Within r2SCAN+U, NiCu2Cs2F6 (C2/m) is found to have a volume of 16.6 Å^3/atom. Within r2SCAN+rVV10, Ca3BiSb (Pmmn) is found to have a volume of 33.4 Å^3/atom. Within r2SCAN+U, RhCoLa2O6 (C2/m) is found to have a volume of 12.3 Å^3/atom. Within DFT-r2SCAN, Fe3NiAs4 (Pm) is found to have a volume of 14.0 Å^3/atom. Within DFT-r2SCAN, ordered TlCuSe0.5S1.5 (C2) is found to have a volume of 23.1 Å^3/atom. Within DFT-r2SCAN, Ga6ZnAg2 (C2/m) is found to have a volume of 17.7 Å^3/atom. Within DFT-r2SCAN, Pt7Ti3 (C2/m) is found to have a volume of 15.2 Å^3/atom. Within DFT-r2SCAN, Ti3LaSrLiO9 (P3m1) is found to have a volume of 11.8 Å^3/atom. Within r2SCAN+U, RhCuSr2O5 (Cmc21) is found to have a volume of 12.9 Å^3/atom. In3AuK (I4mm) was studied in DFT-r2SCAN, where its volume equals 27.8 Å^3/atom. Within r2SCAN+U, PuFeRa2O6 (Fm-3m) is found to have a volume of 15.0 Å^3/atom. Hf3PN (Cmcm) was studied in DFT-r2SCAN, where its volume equals 15.3 Å^3/atom. PuNpCsO6 (C2/m) was studied in r2SCAN+U, where its volume equals 19.1 Å^3/atom. Within r2SCAN+rVV10, C20H25NO5 (P1) is found to have a volume of 8.2 Å^3/atom. ordered K2NaAs0.5P0.5 (P-6m2) was studied in r2SCAN+rVV10, where its volume equals 30.7 Å^3/atom. SnZnBaSb2 (Cmc21) was studied in r2SCAN+rVV10, where its volume equals 31.1 Å^3/atom. benitoite-type CdKP3O9 was studied in DFT-r2SCAN, where its volume equals 14.5 Å^3/atom. Within r2SCAN+rVV10, Er2LaTl3Te6 (C2/m) is found to have a volume of 34.7 Å^3/atom. Sn2Pd2Mg2Ca (R-3m) was studied in DFT-r2SCAN, where its volume equals 21.7 Å^3/atom. BaCaSi (Pnma) was studied in DFT-r2SCAN, where its volume equals 33.1 Å^3/atom. Within r2SCAN+U, PdCdCuO4 (Imma) is found to have a volume of 12.1 Å^3/atom. RuRbTeO6 (P312) was studied in DFT-r2SCAN, where its volume equals 16.6 Å^3/atom. Within DFT-r2SCAN, Ga4Cu6Sc (P-6m2) is found to have a volume of 14.2 Å^3/atom. HoNaCs2I6 (I4/m) was studied in r2SCAN+rVV10, where its volume equals 43.6 Å^3/atom.